Formula; Symmetry; Theory; Largest sphere-integrated spin magnetisation [Bohr magnetons]; Energy of the most stable non-altermagnetic spin configuration with respect to the most stable altermagnetic one [meV per magnetic atom]
Mn1 O4 Sn1 Zn1; P4_122; r2SCAN+U; 4.18; -2.0